Simulation summary

Formula & Space group & System & Theory & Result \\
\hline
rhombohedral BaTiO3 & R3m & substitutional K impurity at the Ba site & r2SCAN & net atomic charge of K from Bader analysis, defect charge state +1 0.84 e; net atomic charge of K from Bader analysis, defect charge state -1 0.83 e \\
ordered AlSb0.5As0.5 & P-4m2 & interstitial K atom, chemically ordered alloy & r2SCAN+rVV10 & net atomic charge of K from Bader analysis, defect charge state +1 0.59 e \\